Computed values

Crystal & Symmetry & System & Functional & Remark & A_iso(⁶⁹Ga) [MHz] & Anisotropic part (A∥ − a_iso)/2 of the ⁶⁹Ga hyperfine interaction [MHz] \\
\hline
β-Ga2O3 & C2/m & W on Ga's site, charge +2, spin 1/2, on the Ga site with 6 O at a mean 2.00 Å, about Cs symmetry, nucleus: Ga with 4 O at 1.81 to 1.93 Å, 3.4 Å from the atom with the most spin & DD-PBE0 on HSE06 geometries & the isotropic part lacks core polarization & 4.94 & 0.42 \\
gallium(III) nitride & - & As_N–V_Ga pair, charge -2, spin 1/2, about Cs symmetry, nucleus: Ga with 4 N at 1.87 to 2.00 Å, 3.93 Å from the atom with the most spin, mean of 2 alike & DD-PBE0 on HSE06 geometries & the isotropic part lacks core polarization & -15.6 & 1.19 \\
gallium(III) arsenide & - & V_As–H_i pair, charge +1, spin 1/2, about Cs symmetry, nucleus: Ga with 4 As at 2.45 to 2.46 Å, 4.08 Å from the atom with the most spin & PBEsol on HSE06 geometries & this charge is never the stable one; the isotropic part lacks core polarization & 87.7 & 5.55 \\
indium gallium zinc oxide & P2/m & Fe_Ga defect, Ga and Zn ordered in rows, charge +1, spin 2, about Cs symmetry, nucleus: Ga with 4 O at 1.87 to 1.91 Å, 3.1 Å from the atom with the most spin & r²SCAN on HSE06 geometries & the isotropic part lacks core polarization; in a test radical the isotropic part was over 25% off the all-electron value & 8.45 & 0.97 \\